| formula | space group | theory | theoretical band-gap energy [eV] | experiment |
|---|---|---|---|---|
| tetragonal barium titanate | - | hybrid DFT (HSE06) | 3.20 | band gap 3.3 eV (tetragonal) |
| orthorhombic CaHfO3 | Pnma | DFT (PBE) | 4.78 | - |